Calculated properties

At the r²SCAN ΔSCF level, Hf on Al's site next to a vacancy of N in wurtzite AlN [P63mc] (charge -2, atom: Hf with 4 N at 2.13 to 2.94 Å and 3 Al at 2.70 to 2.76 Å, part of the defect) (remark: such values missed their lab check, which had only other elements; the frozen core may make Hf's shifts 10 to 20% too large) shows a Hf 4f XPS chemical shift vs. Hf on the Al site (q = +1) of -3.69 eV, an initial-state Hf 4f binding-energy shift with respect to the Hf_Al defect with charge +1 of -3.06 eV and a final-state contribution to the Hf 4f core-level shift relative to Hf on the Al site in charge state +1 of -0.63 eV. According to LDA + Kubo-Greenwood on PBEsol geometries, randomly distributed substitutional Ir on Al sites in Al3 Sc1 [Pm-3m, cubic] (12.0 per 100 lattice sites, or 16% of the Al sites, atoms at rest, averaged over directions) has a residual resistivity ρ0 of 129 μΩ·cm and a ratio of residual resistivity ρ0 to defect content of 11 μΩ cm per % of sites.